Calculated properties

Cs4La3USe8 (cesium lanthanum uranium selenide) (R-3m, rhombohedral)
functional: r²SCAN+rVV10 shifted to the HSE06 gap
zero-frequency electronic refractive index: 2.28
electronic contribution to the dielectric constant: 5.21
RI at 589 nm: 2.29
long-wavelength Δn: 0.211
optical birefringence at 589 nm: 0.086
optical absorption edge at 1 μm⁻¹ (direct transitions only): 1.34 eV

AgBSe2 (P-1, triclinic)
functional: r²SCAN+rVV10 shifted to the HSE06 gap
zero-frequency electronic refractive index: 2.51
electronic contribution to the dielectric constant: 6.28
RI at 589 nm: 2.78
long-wavelength Δn: 0.471
optical birefringence at 589 nm: 0.700
optical absorption edge at 1 μm⁻¹ (direct transitions only): 2.32 eV

Al2SeS2 (I4_1md, tetragonal)
functional: r²SCAN+rVV10 shifted to the HSE06 gap
zero-frequency electronic refractive index: 2.16
electronic contribution to the dielectric constant: 4.67
RI at 589 nm: 2.24
long-wavelength Δn: 0.008
optical birefringence at 589 nm: 0.007
Abbe value: 21

ordered ZnSe0.8S0.2 (P3m1, trigonal)
functional: r²SCAN shifted to the HSE06 gap
zero-frequency electronic refractive index: 2.42
electronic contribution to the dielectric constant: 5.84
RI at 589 nm: 2.56
long-wavelength Δn: 0.020
optical birefringence at 589 nm: 0.020
optical absorption edge at 1 μm⁻¹ (direct transitions only): 2.57 eV

ordered Mg0.25Cd0.25Zn0.5Te (I-42m, tetragonal)
functional: r²SCAN+rVV10 shifted to the HSE06 gap
zero-frequency electronic refractive index: 2.59
electronic contribution to the dielectric constant: 6.73
RI at 589 nm: 2.86
long-wavelength Δn: 0.002
optical birefringence at 589 nm: 0.011
optical absorption edge at 1 μm⁻¹ (direct transitions only): 2.29 eV

CuHgSeCl (Pbam, orthorhombic)
functional: r²SCAN shifted to the HSE06 gap
zero-frequency electronic refractive index: 2.56
electronic contribution to the dielectric constant: 6.56
RI at 589 nm: 2.99
long-wavelength Δn: 0.374
optical birefringence at 589 nm: 0.757
optical absorption edge at 1 μm⁻¹ (direct transitions only): 1.92 eV

vacancy-ordered double perovskite Rb2TeBr6
functional: r²SCAN+rVV10 shifted to the HSE06 gap
zero-frequency electronic refractive index: 2.20
electronic contribution to the dielectric constant: 4.83
RI at 589 nm: 2.42
optical absorption edge at 1 μm⁻¹ (direct transitions only): 2.76 eV
calculated onset–gap separation (E_onset − E_gap): 0.34 eV
optical absorption edge at 10 μm⁻¹ (direct transitions only): 2.88 eV

RbYMnTe3 (rubidium yttrium manganese telluride) (Cmcm, orthorhombic)
functional: r²SCAN+rVV10 shifted to the HSE06 gap
zero-frequency electronic refractive index: 2.52
electronic contribution to the dielectric constant: 6.34
RI at 589 nm: 2.85
long-wavelength Δn: 0.216
optical birefringence at 589 nm: 0.419
optical absorption edge at 1 μm⁻¹ (direct transitions only): 2.46 eV

Tl2PdF6 (P-3m1)
functional: r²SCAN shifted to the HSE06 gap
zero-frequency electronic refractive index: 2.03
electronic contribution to the dielectric constant: 4.13
RI at 589 nm: 2.16
long-wavelength Δn: 0.044
optical birefringence at 589 nm: 0.100
Abbe value: 8.0

CsKZrSe3 (cesium potassium zirconium selenide) (C2/c, monoclinic)
functional: r²SCAN+rVV10 shifted to the HSE06 gap
zero-frequency electronic refractive index: 2.22
electronic contribution to the dielectric constant: 4.92
RI at 589 nm: 2.43
long-wavelength Δn: 0.208
optical birefringence at 589 nm: 0.346
optical absorption edge at 1 μm⁻¹ (direct transitions only): 2.56 eV

In3VO7 (indium vanadium oxide) (Cmcm, orthorhombic)
functional: r²SCAN shifted to the HSE06 gap
zero-frequency electronic refractive index: 2.34
electronic contribution to the dielectric constant: 5.45
RI at 589 nm: 2.50
long-wavelength Δn: 0.309
optical birefringence at 589 nm: 0.417
Abbe value: 8.9

LiLaNp2O8 (lithium lanthanum neptunium oxide) (Cmmm, orthorhombic)
functional: r²SCAN shifted to the HSE06 gap
zero-frequency electronic refractive index: 2.07
electronic contribution to the dielectric constant: 4.29
RI at 589 nm: 2.13
long-wavelength Δn: 0.311
optical birefringence at 589 nm: 0.356
Abbe value: 24

CaNiNpO6 (C2/c)
functional: r²SCAN+U shifted to the HSE06 gap
zero-frequency electronic refractive index: 2.28
electronic contribution to the dielectric constant: 5.19
RI at 589 nm: 2.46
long-wavelength Δn: 0.326
optical birefringence at 589 nm: 0.409
optical absorption edge at 1 μm⁻¹ (direct transitions only): 2.48 eV

Sr3SnTe4 (P4/mmm)
functional: r²SCAN+rVV10 shifted to the HSE06 gap
zero-frequency electronic refractive index: 3.16
electronic contribution to the dielectric constant: 9.97
long-wavelength Δn: 0.610
optical birefringence at 589 nm: 0.952
optical absorption edge at 1 μm⁻¹ (direct transitions only): 1.20 eV
calculated onset–gap separation (E_onset − E_gap): 0.02 eV

YCu2O4 (yttrium copper oxide) (I4_1/a, tetragonal)
functional: r²SCAN shifted to the HSE06 gap
zero-frequency electronic refractive index: 2.59
electronic contribution to the dielectric constant: 6.71
RI at 589 nm: 3.55
long-wavelength Δn: 0.601
optical birefringence at 589 nm: 0.885
optical absorption edge at 1 μm⁻¹ (direct transitions only): 1.90 eV

FeZrF6 (iron zirconium fluoride) (Immm, orthorhombic)
functional: r²SCAN+U shifted to the HSE06 gap
zero-frequency electronic refractive index: 1.46
electronic contribution to the dielectric constant: 2.13
RI at 589 nm: 1.47
long-wavelength Δn: 0.013
optical birefringence at 589 nm: 0.016
Abbe value: 44